Calculated properties

Measurements on Au (Fm-3m) find a mean surface energy of 1.35 J/m².
Q: What does DFT-PBE give for the (001) surface of Au (space group I4/mmm) (5.7 Å film) (remark: doubtful: it includes the strain energy of another functional's geometry)?
A: The surface energy is 0.97 J/m2.

Q: What does DFT-PBE give for a GaAlNAs(11-20) slab (space group P3m1) (7.2 Å film)?
A: The surface energy is 0.08 J/m2.

Q: What does PET-OMat-S (machine-learned potential) give for a HfTiNbN3(010) slab (space group Imm2) (6.5 Å film)?
A: The surface energy is 1.09 J/m2.

Task: estimate the CHGNet 0.3.0 (machine-learned potential) result for a delafossite CuGaO2(11-20) slab (space group R-3m) (5.9 Å film).
Answer: surface energy 0.57 J/m2

Q: What does DFT-PBEsol give for the (010) surface of GeSnO4 (space group Cmmm) (13.1 Å film)?
A: The surface energy is 1.11 J/m2.

Q: What does DFT (r2SCAN) give for a C16 Zr2Rh(101) slab (10.5 Å film)?
A: The surface energy is 1.82 J/m2.

Q: What does DFT-PBE give for the (001) surface of alpha-ZnP2 (space group P43212) (9.2 Å film) (remark: doubtful: it includes the strain energy of another functional's geometry)?
A: The surface energy is 0.50 J/m2.

Q: What does EAM (force field) give for a Fe5Co2Ni3(110) slab (space group P2/m) (6.4 Å film)?
A: The surface energy is 1.87 J/m2.

Q: What does DFT-PBEsol give for a L10 MnGa(110) slab (15.3 Å film) (remark: doubtful: it includes the strain energy of another functional's geometry)?
A: The surface energy is 1.77 J/m2.

In the lab, Ag (Fm-3m) shows a mean surface energy of 1.14 J/m² (crystal-vapour).
Q: What does DFT (LDA) give for a fcc Ag(001) slab (8.3 Å film) (remark: doubtful: it includes the strain energy of another functional's geometry)?
A: The surface energy is 1.25 J/m2.

Task: estimate the DFT (r2SCAN) result for a TiMoAlC(11-20) slab (space group P-3m1) (4.5 Å film) (remark: doubtful: it includes the strain energy of another functional's geometry).
Answer: surface energy 2.66 J/m2

Task: estimate the optB88-vdW result for a CsI3(001) slab (space group Pnma) (10.1 Å film).
Answer: surface energy 0.21 J/m2